Computed values

We ran r2SCAN + SOC on orthorhombic V3Rh2Pd3 in Immm and found that its local orbital moment on Rh with [0.94 1 −0.06] as the spin quantisation axis is 0.003 μ_B and its local orbital moment on Rh with [0.91 0.07 1] as the spin quantisation axis is 0.002 μ_B.
We ran r²SCAN on Ti2Ni-type Mg2Pd and found that its lowest plasmon excitation energy is 8.65 eV.
When Nb2Cr3Mn in R-3m is calculated with r2SCAN + SOC, the anisotropy constant K is 0.17 MJ/m³, the magnetic anisotropy energy (MAE) is 0.023 meV per magnetic atom, the magnetocrystalline anisotropy field μ₀H_A is 1.2 T, the magnetic hardness parameter is 1.24 and the upper limit of the energy product is 28 kJ/m³.
We ran r²SCAN on the Sr_La–Va_Al pair in rhombohedral LAO (remark: the host may rearrange around Sr_La–v_Al(0); a level of Sr_La–v_Al may be missing) and found that its (0/4-) transition level above the valence band is 0.52 eV.
We ran r²SCAN on monoclinic Ti(CO3)2 (titanium(IV) carbonate) in P2_1/c and found that its S_vib(50 K) is 11.7 J/(mol K).
We ran r2SCAN+rVV10 on rhombohedral TaSe2 (tantalum diselenide) in R-3m and found that its fraction of daylight transmitted by a 10-nm-thick film is 62 %.
We ran r2SCAN + SOC on tetragonal Mn3Rh4Ga in I4/mmm and found that its anisotropy constant K is 0.91 MJ/m³ and its magnetic anisotropy energy (MAE) is 0.21 meV per magnetic atom.
We ran r2SCAN + SOC on trigonal VNi2P2 in P-3m1 and found that its local orbital moment on V with [−0.23 −0.46 1] as the spin quantisation axis is -0.012 μ_B and its local orbital moment on Ni with [−0.23 −0.46 1] as the spin quantisation axis is 0.003 μ_B.